| Formula | System | Theory | Remark | Kinetic barrier to reach the tetragonal polymorph [meV per formula unit] |
|---|---|---|---|---|
| polar orthorhombic (Pca21) ZrO2 with Si on 6.25% of the cation sites, with the dopants filling adjacent cation planes in turn, normal to the polar phase's b axis | stress-free, Zr30Si2O64 cell, uniform polarization reversal through the tetragonal structure | r²SCAN+rVV10 | not checked against measurements; the reversed state isn't stable | 5.7 |
| vacancy-compensated Ba-doped Pca2₁ ZrO2, Ba on 3.12% of cation sites and vacancies on 1.56% of O sites | (111) film, -1% biaxial strain, Zr31BaO63 SQS cell, homogeneous polarization switching via the tetragonal phase | r²SCAN+rVV10 | not checked against measurements; the tetragonal structure is distorted; the reversed state isn't stable | 39.4 |